| Crystal | Space group | System | Functional | Remark | Result |
|---|---|---|---|---|---|
| orthorhombic CaMgGe | Pnma | (100) surface, 7.4 Å thick | DFT (PBEsol) | - | surface energy 0.91 J/m² |
| monoclinic In4GaP4Sb | Cm | - | HSE06 hybrid DFT | doubtful: the cell isn't fully relaxed | calculated gap between filled and empty levels 0.000 eV |
| monoclinic monocalcium aluminate | P2_1/m | (010) surface, 9.4 Å thick | DFT-LDA | - | ionization potential 5.70 eV |
| monoclinic Rb2TiBr4I2 | C2/m | (001) surface, 12.4 Å thick | HSE06 hybrid DFT | - | mean distance to the nearest neighbour 2.807 Å; distance between the film's outermost nuclei 10.08 Å; shortest distance between two atoms 2.481 Å |
| monoclinic Hf2TiS5Se | Cm | nanosheet, 2L | r2SCAN+rVV10 | - | calculated smallest direct gap 0.727 eV |
| triclinic Pt2Au2Cu3 | P-1 | zinc atom occupying a gold lattice site, 1 in every 8 substituted | BEEF-vdW | - | density of states within about 0.4 eV of the Fermi level 0.403 states/eV per atom |
| orthorhombic InAl2NP2 | Imm2 | - | HSE06 hybrid DFT | - | energy of formation -0.61 eV per atom |
| orthorhombic ordered Mg0.5Hg0.5S | Pmc2_1 | (010) surface, 7.0 Å thick | HSE06 hybrid DFT | - | electron affinity 4.12 eV |
| monoclinic CoNi2Al4 | C2/m | (100) surface, 8.7 Å thick | r2SCAN meta-GGA | - | surface energy 1.66 J/m² |
| orthorhombic Sr2Rh4ZnSn3 | C222 | bismuth atom occupying a tin lattice site (5-fold site), 1 in every 9 substituted | HSE12 | - | density of states within about 0.4 eV of the Fermi level 0.345 states/eV per atom |
| hexagonal Ga2S3 | P61 | Mn substituting for Ga (site 1 of 2), 1 in 12 | TASK | - | net spin moment of the cell 3.984 μB; largest spin moment on one atom 4.461 μB |
| rhombohedral Sr3CoPtO6 | R-3c | aluminum atom occupying a platinum lattice site, 1 in every 4 substituted | HSE06 hybrid DFT | doubtful: it includes the strain energy of another functional's geometry | substitution energy -4.89 eV |
| orthorhombic aluminum tetraoxycarbide | Cmc2_1 | chromium atom occupying an aluminum lattice site (site 2 of 3), 1 in every 24 substituted | HSE06 hybrid DFT | - | lattice constant a 5.780 Å; lattice constant b 8.551 Å; lattice constant c 9.101 Å; mean distance from the doped site to its 4 nearest neighbours 1.942 Å; change in volume per atom 0.846 % |
| orthorhombic Ba2SrCl6 | Immm | - | DFT (PBEsol) | without LO-TO splitting | top optical phonon 190 cm⁻¹ |
| orthorhombic CaCr2B6 | Immm | - | r2SCAN meta-GGA | - | lattice constant a 3.028 Å; lattice constant b 6.559 Å; lattice constant c 8.267 Å |
| tetragonal Sc4Ge2N | I4/mmm | carbon atom occupying a nitrogen lattice site, 1 in every 5 substituted | HSE06 hybrid DFT | - | density of states within about 0.4 eV of the Fermi level 0.531 states/eV per atom |